DFT results

Crystal, Case, Theory, Remark, Result
decomposition of surface-bound CO2 to surface-bound CO and oxygen adatom on Ir(111), -, optB88-vdW//rev-vdW-DF2, the same calculation in rev-vdW-DF2 missed its lab check, activation barrier from the adsorbed reactant 0.55 eV; energy of the transition state relative to the gas-phase reactant 0.32 eV
HCN* dissociation to CH* + N* on N/Ru(0001) with an initial coverage of 5.9 N atoms/nm², slab cell with a surface area of 1.02 nm², optB88-vdW//rev-vdW-DF2, "the same calculation in rev-vdW-DF2 missed its lab check on clean surfaces' barriers; the barrier may be too high, as the path starts above the reactants' lowest state", "activation barrier from the adsorbed reactant 1.22 eV; reverse activation barrier from the separately adsorbed products 1.51 eV; energy of the transition state less that on the clean surface, both relative to the gas 1.39 eV"
surface decomposition of CHCHCHCH* to CHCHCHC* + H* on the Si termination of TiSi2(111) in the C54 phase, -, optB88-vdW//rev-vdW-DF2, the same calculation in rev-vdW-DF2 missed its lab check, activation barrier from the adsorbed reactant 1.21 eV
reaction Mo(CH2CHCH2)Cp(CO)2* → Mo(CH2CHCH2)(CO)2* + (Cp)* on Mo(110) precovered with 4.6 NH per nm², slab cell with a surface area of 1.75 nm², RPBE//rev-vdW-DF2, "a lower path may have been missed; only an estimate, as no saddle converged; DFT didn't follow the whole path", activation barrier from the adsorbed reactant 2.42 eV; energy of the transition state relative to the gas-phase reactant 0.68 eV
"cleavage of hydrogen from surface-bound NH3, with NH2 and H both staying adsorbed, on CoSi2(111) terminated by silicon", -, RPBE//rev-vdW-DF2, "a stray imaginary mode, so a lower structure may lie near", activation barrier from the adsorbed reactant 1.02 eV; energy of the transition state relative to the gas-phase reactant 0.55 eV
the reaction Rh(cod)(Cp)* → Rh(cyclo[CH2CH2CHCHCH2CHCHCH])(Cp)* + H* on Rh(111) precovered with 5.1 H per nm², "1.57 nm² cell, cod: 1,5-cyclooctadiene", optB88-vdW//rev-vdW-DF2, the same calculation in rev-vdW-DF2 missed its lab check on clean surfaces' barriers, "activation barrier from the adsorbed reactant 0.75 eV; energy of the transition state less that on the clean surface, both relative to the gas 0.04 eV"
reaction AlH2(acac)* → AlH(acac)* + H* on Al/Ni-terminated NiAl(110), acac: acetylacetonate, rev-vdW-DF2, this method missed its lab check, activation barrier from the adsorbed reactant 0.03 eV; energy of the transition state relative to the gas-phase reactant -1.90 eV
"F–P bond cleavage in adsorbed PF, leaving F* and P*, on IrAl(110) with mixed Al/Ir termination", -, RPBE//rev-vdW-DF2, an adsorbate has partly split; the saddle has no imaginary mode on a rigid slab; the saddle is mainly another motion than the bond's breaking, activation barrier from the adsorbed reactant 0.28 eV
"CH2C(a) → CH2(a) + C(a), Al3Ti(110), Al termination", -, RPBE//rev-vdW-DF2, the saddle has no imaginary mode on a rigid slab, activation barrier from the adsorbed reactant 1.62 eV
elementary step SiH2F2* → SiHF2* + H* on Si-terminated MoSi2(10-11) (hexagonal phase), -, rev-vdW-DF2, this method missed its lab check; the saddle is mainly another motion than the bond's breaking, activation barrier from the adsorbed reactant 0.31 eV; energy of the transition state relative to the gas-phase reactant 0.06 eV
the reaction cyclo[CH(SiCl)CHCHCHCH]* → cyclo[CH(Si)CHCHCHCH]* + Cl* on Ru/Si-terminated CsCl-type RuSi(110), -, r²SCAN+rVV10//rev-vdW-DF2, the same calculation in rev-vdW-DF2 missed its lab check, activation barrier from the adsorbed reactant 1.25 eV
reaction Ta(CO)* → Ta* + CO* on Si-terminated TaSi2(10-12), -, RPBE//rev-vdW-DF2, the surface itself rearranges, activation barrier from the adsorbed reactant 0.97 eV
decomposition of surface-bound CH3C(CH)OH to surface-bound CH3C(CH)O and hydrogen adatom on Cu(111), -, r²SCAN+rVV10//rev-vdW-DF2, the same calculation in rev-vdW-DF2 missed its lab check, activation barrier from the adsorbed reactant 0.76 eV
the reaction CH3OH* → CH2OH* + H* on Al-terminated Al3Ta(110), -, RPBE//rev-vdW-DF2, -, activation barrier from the adsorbed reactant 1.77 eV; energy of the transition state relative to the gas-phase reactant 1.48 eV